First-principles data

rock-salt MgO with 4 Y for Mg and 2 Mg vacancies in 16 formula units, lowest arrangement found, stress-free, space group C2; r2SCAN+rVV10 (remark: not checked against measurements); calculated bandgap energy 4.54 eV
calcium-doped Hf<sub>0.25</sub>Zr<sub>0.75</sub>O<sub>2</sub> in the polar Pca2_1 phase, Ca on 6.25% of cation sites with compensating V_O on 3.12% of O sites, stress-free, one Zr<sub>23</sub>Hf<sub>7</sub>Ca<sub>2</sub>O<sub>62</sub> SQS, homogeneous ferroelectric reversal, oxygen shifting across the cation planes via the Pbcm phase; HSE06 on r2SCAN+rVV10 geometries; calculated bandgap energy (at the transition state) 4.81 eV
antipolar orthorhombic (Pbca) ZrO2 with Ca on 6.25% of the cation sites and compensating vacancies on 3.12% of the O sites, clamped to the polar phase's (111) plane at +2% biaxial strain, in its own lowest orientation, one quasi-random Zr30Ca2O62 cell; r2SCAN+rVV10 (remark: not checked against measurements); calculated bandgap energy (counting any defect levels) 4.11 eV
Ruddlesden-Popper Sr<sub>5</sub>Ti<sub>4</sub>O<sub>13</sub> supercell (2 f.u.) in which Zr replaces 2 of the Ti atoms, lowest arrangement found, stress-free, space group Cc; r2SCAN+rVV10 (remark: not checked against measurements); calculated bandgap energy 2.31 eV